We ran PET-OMat-S (machine-learned potential) on Ni5PtAl2 (I4/mmm, #139) and found that its shear modulus (Hill average) is 83.87 GPa, its Young's modulus (Hill average) is 219.3 GPa, its energy of mixing from Ni3Al and Pt3Al in the Pm-3m structure is -12.77 meV/atom, its Poisson's ratio (Hill average) is 0.307, its longitudinal speed of sound in a polycrystal is 5.661 km/s and its transverse speed of sound in a polycrystal is 2.987 km/s.

We ran SevenNet-0 (machine-learned potential) on Hf3Co2Ge3 (Cmcm, #63) and found that its shear modulus (Hill average) is 39.62 GPa, its Young's modulus (Hill average) is 110.0 GPa, its highest zone-centre vibration of the computed cell is 280.4 cm⁻¹, its Poisson's ratio (Hill average) is 0.389, its longitudinal speed of sound in a polycrystal is 4.398 km/s and its transverse speed of sound in a polycrystal is 1.877 km/s.

When CsRbSr2Cl6 (Cmmm, #65) is calculated with PBEsol, the shear modulus (Hill average) is 9.60 GPa, the Young's modulus (Hill average) is 25.28 GPa, the highest zone-centre vibration of the computed cell is 237.1 cm⁻¹, the Poisson's ratio (Hill average) is 0.317, the longitudinal speed of sound in a polycrystal is 3.451 km/s and the transverse speed of sound in a polycrystal is 1.787 km/s.

When BaSrUCoO6 (F-43m) is calculated with MACE-MPA-0 (machine-learned potential), the shear modulus (Hill average) is 12.33 GPa, the Young's modulus (Hill average) is 35.58 GPa, the highest zone-centre vibration of the computed cell is 728.2 cm⁻¹, the Poisson's ratio (Hill average) is 0.443, the longitudinal speed of sound in a polycrystal is 4.171 km/s and the transverse speed of sound in a polycrystal is 1.332 km/s.